Computed values

yttrium aluminum garnet (Y3Al5O12), temperature: 300
functional: Boltzmann equation in PBEsol
phonon ⟨Γ/ω⟩ at 300 K (PBEsol, BTE): 1.35 %